{"compound": "AlH2(acac) adsorbed on Co(0001)", "system": "acac: acetylacetonate", "method": "rev-vdW-DF2", "remark": "some starts fell apart, so it may be short-lived", "maximum C–O bond distance in the adsorbate [Å]": 1.43, "maximum Al–H bond distance in the adsorbate [Å]": 1.92}
{"compound": "Ir(acac)3 adsorbate on the (211) face of Ir bearing an adlayer of 2.2 silicon atoms per square nanometer", "system": "1.82 nm² cell, acac: acetylacetonate", "method": "rev-vdW-DF2", "maximum C–O bond distance in the adsorbate [Å]": 1.47}